First-principles data

HSE06 gives paratellurite (tellurium dioxide) (remark: doubtful: two programs disagree under PBEsol) a mean distance to the nearest neighbour of 1.870 Å and a shortest distance from O to its first shell of neighbours of 1.870 Å. r2SCAN predicts that Al4As3InN2 (R3m) (in the InGa4N2As3 lattice) has a mean distance to the nearest neighbour of 2.220 Å and a mean distance from the Al site to its first shell of neighbours of 2.313 Å. PBEsol gives Sc2Co3Sn2 (R3m) (on the lattice of Ti2Co3Sn2) a mean distance to the nearest neighbour of 2.534 Å and a mean distance from the Sc site to its first shell of neighbours of 2.693 Å. r2SCAN predicts that tetragonal magnesium fluoride (under biaxial strain of -3% in the (001) plane, other dimensions fixed) has a mean distance to the nearest neighbour of 1.914 Å, a shortest distance from Mg to its first shell of neighbours of 1.914 Å and a longest distance from Mg to its first shell of neighbours of 1.963 Å. r2SCAN predicts that GaLa3Ru (Fmmm) (strained +3% in shear between [001] and [100]) has a mean distance to the nearest neighbour of 2.892 Å, a shortest distance from Ru to its first shell of neighbours of 2.969 Å and a longest distance from Ru to its first shell of neighbours of 3.378 Å. r2SCAN predicts that Ge4Nb2TiZr3 (Amm2) (strained +4.5% in shear between [001] and [010]) has a mean distance to the nearest neighbour of 2.629 Å, a shortest distance from Zr to its first shell of neighbours of 2.708 Å and a longest distance from Zr to its first shell of neighbours of 2.878 Å. HSE06 gives Br2IIn (P63/mmc) (in the TlBr2I lattice) a mean distance to the nearest neighbour of 2.879 Å and a mean distance from the In site to its 6 nearest neighbours of 3.407 Å. r2SCAN gives Nb3Ta5 (P4/mmm) (under biaxial strain of +1.5% in the (001) plane, other dimensions fixed) a mean distance to the nearest neighbour of 2.886 Å, a shortest distance from Nb to its first shell of neighbours of 2.885 Å and a longest distance from Nb to its first shell of neighbours of 2.893 Å. r2SCAN predicts that Bi2Hf5N3 (R-3m) (in the Hf5In2N3 lattice) has a mean distance to the nearest neighbour of 2.411 Å and a mean distance from the Bi site to its 12 nearest neighbours of 3.141 Å. r2SCAN gives TiNbMo5 (Fmm2) (+1% uniaxial strain along [010], other dimensions held) a mean distance to the nearest neighbour of 2.716 Å, a shortest distance from Ti to its first shell of neighbours of 2.729 Å and a longest distance from Ti to its first shell of neighbours of 3.318 Å. HSE06 gives chalcopyrite copper aluminum disulfide (strained +2.25% in shear between [100] and [001]) a mean distance to the nearest neighbour of 2.273 Å, a shortest distance from S to its first shell of neighbours of 2.253 Å and a longest distance from S to its first shell of neighbours of 2.331 Å. r2SCAN predicts that CaMgSn2O6 (Pmn21) (on the lattice of CaMgTi2O6) has a mean distance to the nearest neighbour of 2.021 Å and a mean distance from the Sn site to its 6 nearest neighbours of 2.014 Å.